Computed values

- Mo(CH3NCH2)(N(CH3)2)3 adsorbed on Mo/Si-terminated tetragonal MoSi2(110): rev-vdW-DF2 longest C-N bond length within the adsorbate 1.48 Å
- vapor-phase SiF$_2$ insertion into a bond of Ti(CH$_3$)Cl$_3$ producing Ti(SiF$_2$CH$_3$)Cl$_3$: transition-state theory with Eckart tunneling on CCSD(T)//ωB97X-D3(BJ) (remark: the same calculation in ωB97M-V missed its lab check on rates; may be far slower at low pressure; its basis overbinds saddles with such heavy atoms, so the barrier is probably too low) log10 of the rate constant in cm³ molecule⁻¹ s⁻¹ (100 °C, high-pressure limit) -16.2, log10 of the rate constant in cm³ molecule⁻¹ s⁻¹ (200 °C, high-pressure limit) -15.8, log10 of the rate constant in cm³ molecule⁻¹ s⁻¹ (300 °C, high-pressure limit) -15.5, log10 of the rate constant in cm³ molecule⁻¹ s⁻¹ (400 °C, high-pressure limit) -15.3
- pristine (001) facet of C54-type TiSi$_2$, surface Ti atom (bonded to 7 Si, and to O and C of the adsorbate; level with the adsorbate-free surface's top heavy atom) beside intact adsorbed COS, surface coverage 0.64 nm⁻²: RPBE ΔSCF on r²SCAN+rVV10 geometries (remark: its lab check passed, but had no case like this; the thin slab distorts; the surface is metastable, as it has a lower form; partly dissociated, with a bond stretched by over 18%) core-level Ti 2p3/2 binding-energy shift (relative to the substrate's own line) 0.62 eV
- osmium monosilicide [No. 221], free-standing 0.42 nm thick (110) film, 2-atomic-layer film with current flowing along [1-10] at 300 K: PBEsol + non-self-consistent spin-orbit coupling on rescaled r²SCAN geometries (remark: not checked against measurements) ballistic conductance per width 4.62 G₀/nm, ballistic conductance per cross-sectional area 0.862 ×10¹⁵ S/m², ratio to the bulk's ballistic conductance per area 2.52, ratio to the bulk's conductivity (at the same constant relaxation time) 1.28
- tantalum phosphide [No. 109], free-standing 1.2 nm diameter [100] nanowire, 24 atoms/cell, cell formula Ta$_{12}$P$_{12}$, 300 K, I ∥ wire axis: RPBE on rescaled r²SCAN geometries (remark: not checked against measurements; functionals differ widely on its moments; another spin state competes) ballistic conductance (Fermi level shifted by -0.2 eV) 3.88 G₀, ballistic conductance (Fermi level shifted by -0.1 eV) 4.78 G₀
- Cl-for-Si substitution at the commensurate interface of tetragonal MoSi$_2$(110) with two-layer graphene, area per solute 0.71 nm², commensurate at 4:13 surface cells, twist angle of 13.9°, in-plane strains of 2.1% and 1.8% in the graphene: r²SCAN+rVV10 (remark: not checked against measurements; an idealized interface, with no sites tried inside the graphene; the solute relaxes over 1 Å off that site) segregation energy from a substitutional site in bulk MoSi2 (negative if bound) (most stable site) -3.85 eV
- initially bare ZrN(100), after replacing 1.2 N per nm² by 2 O each, 0.84 nm² surface cell: r²SCAN+rVV10 (remark: from a provisional projection) mean O-Zr ICOHP (added O bonded to 5 Zr) -2.72 eV, mean O-Zr bond order ICOBI (added O bonded to 5 Zr) 0.34
- reaction Ir(EtCp)(CO)2* → Ir(cyclo[C(CHCH3)CHCHCHCH])(CO)2* + H* on Ir(111) precovered with 5.6 CO per nm², surface cell area 1.61 nm²: harmonic transition-state theory on RPBE//rev-vdW-DF2 (remark: may be too fast, as any rise to the separated fragments isn't counted; the reactant is unbound in this method, so this means little) log10 of the forward rate constant in s⁻¹ (200 °C) -1.1, log10 of the forward rate constant in s⁻¹ (300 °C) 1.2, log10 of the forward rate constant in s⁻¹ (400 °C) 2.9
- Ru [Fm-3m], under a constant hydrostatic pressure of 8 GPa, in shear on (111) along [11-2], other stresses relaxed, stress and strain counted from the hydrostatic state: PBEsol true shear stress (at 1.4% shear strain) 2.29 GPa, true shear stress (at 3.5% shear strain) 5.66 GPa, true shear stress (at 7% shear strain) 11.5 GPa
- substitutional F at the O site in a-InGaZnO with In:Ga:Zn = 4:2:3, O site, original bond lengths Ga–O 1.82 Å, Zn–O 1.97 and 2.02 Å, In–O 2.26 Å: HSE06 (remark: a learned potential made the glass; not checked against measurements; one site in one model) Fermi level, counted upwards from the conduction band minimum, at which the ion takes two electrons and parts into a neutral O vacancy and a distant ion (charge +1) 0.54 eV
- SiO$_2$(101) (α-cristobalite, 4.9 single silanols/nm²), gain peak (mostly the symmetric N-C stretch of CH3 bonded to N) in the infrared difference spectrum (after less before, reacting groups only, field normal to the surface, 20 cm-1 line width) of the step Mg-O-H* + Hf(NMe2)4 → Mg-O-Hf(NMe2)3* + HNMe2 (earlier: MgCp2 binds at O-H and loses Cp as CpH, then H2O replaces the grafted group's Cp with OH, releasing CpH), cell area 1.6 nm²: r²SCAN+rVV10 (remark: such values missed their lab check in r2SCAN+rVV10; other bonds also changed, which the equation doesn't show; the product may have lower forms) harmonic wavenumber 964 cm-1
- beta-gallium oxide [No. 12], Si atom occupying a Ga lattice site complexed with a Zn atom occupying a Ga lattice site, charge +1, spin 1/2, on the Ga site with 4 O at a mean 1.84 Å and the Ga site with 4 O at a mean 1.84 Å, about C1 symmetry, nucleus: Ga with 6 O at 1.93 to 2.07 Å, 2.03 Å from the atom with the most spin: r²SCAN on HSE06 geometries (remark: the isotropic part lacks core polarization; in a test radical the isotropic part was over 25% off the all-electron value) isotropic ⁶⁹Ga hyperfine coupling a -48.8 MHz, axial ⁶⁹Ga hyperfine coupling b (A∥ = a + 2b) -0.46 MHz
- O_i near the m-HfO$_2$(001)/a-SiO$_2$ interface, 6.3 Å into the monoclinic HfO2 from interface 1, bonded to 3 Hf + 1 O at charge +2, bonded to 3 Hf at charge -2: HSE06 (remark: one site in one model) net spin moment (charge state +1) 1 μB, length of the O atom's shortest bond, to O (charge state +1) 1.452 Å, intrinsic atomic orbital (IAO) charge of the O atom (charge state +1) -0.39 e, largest Hirshfeld spin of one atom, on O (charge state +1) 0.67 μB
- 4H-SiC [P63mc], F on C's site next to a vacancy of C, on the quasi-cubic site of C and the quasi-cubic site of C, net spin 1 μB at charge 0 and 0 μB at charge -1: DD-r²SCAN (remark: other motions may carry the capture; the carrier changes its orbital on the way; one vibration describes it poorly; such barriers missed their lab check, and real ones can be far lower) Marcus capture barrier (electron capture at charge 0) 0.07 eV
- InAl3As4 [P-43m], Pd on Al's site, an ordered alloy: HSE06 highest stable charge 1 e, lowest stable charge -2 e
- carbon [No. 227], Mg at a substitutional site complexed with O at a substitutional site, charge +1, spin 3/2, about Cs symmetry, nucleus: C with 4 C at 1.52 to 1.55 Å, 4.74 Å from the atom with the most spin, mean of 4 alike: r²SCAN on HSE06 geometries (remark: the ground state is unsure; in a test radical the isotropic part was over 25% off the all-electron value) isotropic ¹³C hyperfine coupling a 8.95 MHz, axial ¹³C hyperfine coupling b (A∥ = a + 2b) 1.82 MHz
- zinc-blende CdTe [F-43m], Se on Te's site: DD-RSH-CAM only stable charge 0.00 e
- TaN [P-6m2], free-standing 1.3 nm thick (0001) film, 9 atomic layers, both faces Ta-terminated, with 6.7 Cl atoms/nm² adsorbed in an ordered layer on the top face, 300 K, current along [1-100]: r2SCAN (remark: not checked against measurements; a slightly lower magnetic state may exist; the adsorbed atoms are so close that they probably repel and overlap) ballistic conductance per width (Fermi level shifted by -0.2 eV) 7.19 G₀/nm, ballistic conductance per width (Fermi level shifted by -0.1 eV) 6.08 G₀/nm, ballistic conductance per width (Fermi level shifted by +0.1 eV) 3.78 G₀/nm, ballistic conductance per width (Fermi level shifted by +0.2 eV) 3.22 G₀/nm
- amorphous 2:1:2 indium-gallium-zinc oxide, O atom (neighbours Ga at 1.86 Å (which has 4 O), In at 2.09 Å (4 O), In at 2.10 Å (6 O)), defect-free, melt-quenched sample 7, broadened by 1 eV, energy scale aligned to the experimental peak of ZnO: LAK with a full core hole on r²SCAN geometries (remark: such values missed their lab check; a learned potential made the glass) onset of the O K-edge absorption (where the cross-section reaches 0.25 Mb) 531.98 eV, centroid of the O K-edge absorption (over 528 to 548 eV) 538.20 eV, peak energy of the O K-edge absorption (1st of 3 peaks) 533.4 eV, peak energy of the O K-edge absorption (2nd of 3 peaks) 535.5 eV, peak energy of the O K-edge absorption (3rd of 3 peaks) 540.0 eV
- SiH$_2$I + GeH$_3$I abstraction channel of the gas-phase SiH$_2$I$_2$ + GeH$_3$ reaction: ωB97X-D3(BJ) Si-I distance (reacting bond in the first reactant) 2.41 Å, Si-I Mayer bond order (reacting bond in the first reactant) 1.18, Hirshfeld charge on the Si in the first reactant 0.24 e
- wurtzite gallium nitride, Pd atom occupying a Ga lattice site, charge 0, spin 3/2, about C3v symmetry, nucleus: N with 4 Ga at 1.94 to 1.95 Å, 4.92 Å from the atom with the most spin, mean of 6 alike: HSE06 net p spin on the atom (in its PAW sphere) 0.011 electrons
- hydroxylated (001) face of anatase-phase TiO$_2$ bearing 4.7 terminal OH groups per square nanometer, surface Ti atom (bonded to 6 O; 1.5 Å below the adsorbate-free surface's top heavy atom) beside intact adsorbed MoO2Cl2, surface coverage 0.78 nm⁻²: HSE06 ΔSCF on r²SCAN+rVV10 geometries (remark: its lab check passed, but had no case like this; the real surface's full reconstruction is left out; its calibration, in a metal, may not carry over; less sure for a transition metal in a compound) core-level Ti 2p3/2 binding energy (from the vacuum level of the adsorbate-free surface, calibrated to one measured line) 463.64 eV
- an extra Mo atom in amorphous GeS2, charge +4, Fermi level at mid-gap, mean over cells' lowest sites: r2SCAN (remark: not checked against measurements; a learned potential made the glass; the guest binds to a flaw of the glass in some cells) solution energy (against bulk Mo) 4.04 eV, solution energy (against a free Mo atom) -1.58 eV
- nickel [No. 225], step along [010] on the (100) surface, non-reconstructed (301) vicinal slab, 1 ML step height, 5.2 Å terrace width: RPBE on rescaled PBEsol geometries (remark: such dipoles came out smaller than the few measured ones) step dipole moment per period (positive if it lowers the work function) 0.173 D
- bare W(110) surface, surface W atom (bonded to H and 10 W, and to 2 C of the adsorbate; 0.1 Å above the adsorbate-free surface's top heavy atom) beside intact adsorbed (2,4-dimethylpentadienyl)(ethylcyclopentadienyl)ruthenium, surface coverage 0.88 nm⁻²: r²SCAN on r²SCAN+rVV10 geometries (remark: partly dissociated, with a bond stretched by over 18%) Bader charge of W (ground state) 0.27 e, Bader charge of W (with the core hole, counting its charge) -0.29 e
- single-layer H-WTe$_2$ atop a polar single layer of α-In$_2$Se$_3$-structured Ga$_2$S$_3$, 1×1 on 1×1 cells, the polar layer strained to fit, the polar layer's dipole towards H-WTe2, which lies on its fourfold side: r²SCAN+rVV10 (remark: not checked against measurements) valence band offset (H-WTe2's edge minus the polar layer's) 0.549 eV, valence band edge of H-WTe2 relative to the vacuum below the polar layer -6.507 eV, conduction band offset (H-WTe2's edge minus the polar layer's) -0.342 eV, conduction band edge of H-WTe2 relative to the vacuum below the polar layer -5.325 eV
- amorphous Ga-Zn oxide (Ga:Zn = 5:1), Ga atom (bonded to 4 O at 1.81 to 1.86 Å) (the 3rd highest in coupling of 3 such), defect-free, quenched sample 8: HSE06 on r²SCAN geometries (remark: such values missed their lab check; a learned potential made the glass) quadrupole coupling C_Q of ⁷¹Ga -9.8 MHz
- CCO(a) → C2(a) + O(a) on the Mo(321) surface with a preadsorbed oxygen density of 18.9 atoms/nm², surface cell area 1.11 nm²: rev-vdW-DF2 (remark: the layer has a lower arrangement that the search missed; the barrier may be too high, as the path starts above the reactants' lowest state; the surface itself rearranges; counts from the reactant's rearranged layer; the top may be too high, as its layer is in a higher form than the reactant's; may include a further rebuilding of the surface) C-O distance in the transition state (breaking bond) 1.69 Å, magnitude of the transition state's imaginary frequency (rigid slab) 497 cm-1, net Bader charge on the adsorbate in the transition state -1.73 e, zero-point correction to the forward barrier -0.05 eV
- zirconium trialuminide [No. 139], D0₂₃, [001] uniaxial tensile stress, other stress components relaxed to zero: r2SCAN true tensile stress (at 1% tensile strain) 2.05 GPa, true tensile stress (at 2.5% tensile strain) 4.89 GPa, true tensile stress (at 5% tensile strain) 9.23 GPa, true tensile stress (at 7.5% tensile strain) 13.1 GPa, true tensile stress (at 10% tensile strain) 16.5 GPa, true tensile stress (at 12.5% tensile strain) 19.0 GPa
- Au(111) with 0.9 F per nm² on its terrace, etch step *AuF + *F → AuF2(g) (the Au is an adatom, and takes F from the terrace), 1.16 nm² cell: rev-vdW-DF2//r²SCAN+rVV10 (remark: not checked against measurements; its electronic state is in doubt; the open-shell product is less sure) reaction energy (to the separated products) 1.97 eV, desorption energy of the gaseous product 2.44 eV
- ordered Hf$_{0.5}$Zr$_{0.5}$O$_2$ [No. 7], Al atom occupying a Zr lattice site complexed with a Sc atom occupying a Hf lattice site, polar orthorhombic phase, Hf and Zr in alternate (001) planes, charge -1, spin 1/2, about C1 symmetry, nucleus: Zr with 7 O at 2.01 to 2.41 Å, 2.41 Å from the atom with the most spin: PBEsol on HSE06 geometries (remark: this charge is never the stable one; the isotropic part is numerically unsure by about 3 MHz; the isotropic part lacks core polarization) isotropic ⁹¹Zr hyperfine coupling a 6.60 MHz
- ZnInGaO4 [R3m], Pb on In's site, ordered model, charge +1, no free-carrier scattering, 1e20 defects/cm³: HSE06 (partly with r²SCAN force constants) + T-matrix and Boltzmann transport (remark: the same calculation in r2SCAN missed its lab check on dopants that give free carriers; the defect's scattering is probably a little low; the real, disordered material conducts heat much less well) mean phonon-defect scattering rate (0.5 THz) 0.014 ns⁻¹, mean phonon-defect scattering rate (1 THz) 0.24 ns⁻¹, mean phonon-defect scattering rate (1.5 THz) 1.7 ns⁻¹, mean phonon-defect scattering rate (2 THz) 13 ns⁻¹, mean phonon-defect scattering rate (3 THz) 38 ns⁻¹, mean phonon-defect scattering rate (4 THz) 47 ns⁻¹